According to r2SCAN+rVV10, NbSb2(10-1) grown on La2SiO5(10-1) (remark: this method failed a lab check: work of separation) has a work of separation of 0.44 J/m².
At the r2SCAN+rVV10 level, IrGe(001) grown on ZnO(11-20) (remark: this method failed a lab check: work of separation) shows a work of separation of 1.60 J/m².
According to r²SCAN, a film of Ba3In on a-HfO2 (remark: a learned potential made the glass; this method failed a lab check: effective work function on HfO₂) has an effective work function of 3.155 eV.
According to r2SCAN+rVV10, MnIr(112) grown on NiSi3P4(101) has a shortest distance across of 2.22 Å and an interface dipole of -1.11 eV.
According to r2SCAN+rVV10, bilayer LiReO2F4 (remark: this method failed a lab check: normal stiffness) has a normal stiffness of 69.2 GPa/nm.
At the r2SCAN+rVV10 level, ferroelectric orthorhombic HfO2(110) grown on Cu2GeS3(010) shows a work of separation of 1.41 J/m², a shortest distance across of 1.84 Å and an interface dipole of -1.74 eV.
At the r2SCAN+rVV10 level, ML ZrS2 contacted by Ta(100) (remark: the sheet didn't stay whole) shows a unrelaxed work of separation of 3.183 J/m², a spacing of 1.748 Å, a work function of the contact of 3.970 eV and a change of vacuum level on adding the sheet of 1.247 eV.
At the r2SCAN+rVV10 level, InOF(101) grown on RbMnF3(110) shows a work of separation of 1.12 J/m², a shortest distance across of 2.08 Å and an interface dipole of -0.09 eV.